Simulation summary

one Se atom on a free-standing h-BN sheet, one layer thick, with a Stone–Wales bond-rotation defect, relaxed defect asymmetric between its two sides, one designated the upper
functional: r2SCAN+rVV10
remark: bonds of the sheet break open; new bonds form within the sheet; a lower site may be missing; the atom heals the defect; the atom probably desorbs more easily than it passes
zero-point correction to the barrier to pass through the sheet from where it lands (from above): 0.02 eV